bromellite (BeO), [0001] axis strained uniaxially by +0.8% by PBEsol -> strain averaged over the two transverse directions -0.123 %
Sc4YN5 (space group No. 87), under biaxial strain of +2% in the (110) plane by HSE06 -> calculated minimum direct energy gap 1.745 eV
ZrHf3O8 (space group C222) by PBEsol -> mean atomic volume 14 Å3/atom
FeV2Si (space group No. 225) by PBE (remark: not the ground state) -> mean atomic volume 13 Å3/atom
AlB2N3 (space group No. 8), under biaxial strain of -1.2% in the (001) plane by LDA -> electron effective mass 0.99 mₑ
Ge2SbGaTe5 (space group No. 156), under biaxial strain of +0.75% in the (0001) plane by WC -> calculated energy band gap 0.0 eV
GeIn2Te4 (space group R-3m) by LDA -> lowest optical phonon frequency at Γ (imaginary shown as negative) 35.62 cm⁻¹
ordered AlP0.75As0.25 (space group No. 121), under biaxial strain of +1% in the (001) plane by PBEsol (remark: doubtful) -> electron effective mass 0.30 mₑ
InI, 2D sheet by LDA -> CBM depth below vacuum 2.9 eV
HfWTi2O8 (space group Cmmm) by PBEsol+U -> magnetic moment 0.2 μB per atom
LiZnAuSn (space group F-43m), at 4.5 GPa by WC -> DOS near E_F (about ±0.2 eV) 0.226 states/eV per atom, mean Fermi velocity ⟨v_F⟩ 10.74 10⁵ m/s
Ga2AlSb3 (space group Cm) by PBEsol -> average distance from the Sb site to its 4 nearest neighbors 2.655 Å
Ta2NbCN2 (space group Imm2) by PBE -> maximum distance from C to its first-shell neighbors 2.196 Å
WMoO6 (space group P4mm), at 6 GPa by PBE -> lowest optical phonon frequency at Γ (imaginary shown as negative) -224.6 cm⁻¹
AuLaCaSi3 (space group No. 38), with the lattice vectors of BaLaAuSi3 by rSCAN (remark: doubtful) -> DOS near E_F (about ±0.4 eV) 0.368 states/eV per atom
ordered NaCl0.2Br0.8 (space group No. 139) by PBE (remark: doubtful) -> direction-averaged hole mass m_h (harmonic mean) 1.253 mₑ
TaYO4 (space group No. 115) by r2SCAN+SOC -> calculated energy band gap 2.9 eV [experiment: TaYO4 (phase not stated): optical gap = 5.2 eV (luminescence excitation spectrum)]
NbTiN2 (space group No. 12) by MACE-MPA-0 (machine-learned potential) -> mean atomic volume 10 Å3/atom
CuMgSrAs2 (space group No. 156) by MACE-MPA-0 (machine-learned potential) -> elastic modulus C44 28.55 GPa, ν (Hill average) 0.277, polycrystalline longitudinal sound velocity 4.249 km s⁻¹, S-wave velocity of the polycrystalline material 2.360 km s⁻¹, Debye characteristic temperature from elastic data 273.4 K
SbSBr (space group No. 62), under biaxial strain of +2% in the (010) plane by PBE+D3 -> electron effective mass 0.37 mₑ
P2TeO8 (space group C2/m) by r2SCAN (remark: doubtful: it includes the strain energy of another functional's geometry) -> ΔE (vs. Pnnm phase) 18.26 meV atom⁻¹
Sc2Ge2Te5 (space group No. 164) by PBE -> calculated energy band gap 0.7 eV
La-123 (Cu3LaBa2O7), under biaxial strain of -2% in the (001) plane by PBEsol -> mean atomic volume 13 Å3/atom
NbTaAg2O6 (space group No. 148) by PBEsol -> direction-averaged hole mass m_h (harmonic mean) 1.676 mₑ